DFT results

According to OFR2, the (010) surface of BaSn5Te6 (C2/m) (13.6 Å film) has a valence band maximum below the vacuum level of 4.8 eV.
According to DFT-r2SCAN, the (010) surface of Sc5MoN6 (C2/m) (4.7 Å film) has a mean NN distance of 2.131 Å, a slab thickness d between the centres of the outermost atoms of 2.946 Å and a separation of the closest pair of atoms of 2.093 Å.
At the DFT-HSE06 level, YWN2(001) surface (Pnma, #62) (5.2 Å film) shows a work function φ of 4.2 eV.
At the DFT-HSE06 level, Ti2Ta2Zn(010) surface (Fmmm, #69) (4.3 Å film) shows a work function φ of 4.3 eV.
According to HSE06+D3(BJ), a nanosheet of TaPtS2Se2 (Cm, #8) (2 layers) has a calculated VBM–CBM gap of 0.0 eV.
At the DFT-HSE06 level, a neutral oxygen monovacancy (v(O)) (site 3 of 4) in Cs2V5O13 (I4mm, #107) (40-atom cell) (remark: doubtful) shows a calculated largest E_g near the Fermi energy of 2.043 eV.
According to rMS-RPBEl, neutral hydrogen at an interstitial site (H(i)) in MgIr3 (I4/mmm, #139) (32-atom cell) has a density of states N(E) averaged over approximately E_F ± 0.4 eV of 0.638 states/eV per atom.
At the DFT-r2SCAN level, Hf8Ga2C3N3 (P-3m1, #164) shows a unit-cell parameter a of 3.258 Å and a cell parameter along the c axis of 24.25 Å.
At the DFT-HSE06 level, bismuth substituting for germanium (Bi(Ge)) in CuTiGe (I4/mmm, #139) (1 in 18) shows a density of states N(E) averaged over approximately E_F ± 0.4 eV of 0.277 states/eV per atom.
At the DFT-PBEsol level, a thin film exposing the (0001) face of Y4Ru2Ag (about 8 Å thick (on the ordered crystal's own axes), with Gd for the outermost Y) shows a work function φ of 2.6 eV.
At the DFT-r2SCAN level, a neutral hafnium monovacancy (V(Hf)) in CaHfCu4Al2 (P-6m2, #187) (32-atom cell) shows a mean radial shift ⟨Δr⟩ of the defect's first neighbours (negative if inward) of -0.094 Å and a largest displacement of a host atom of 0.692 Å.
At the PET-MAD-S 1.6 (machine-learned potential) level, the (11-20) surface of CdGaAsS (R3m) (4.0 Å film) shows a specific surface energy of 0.4 J/m².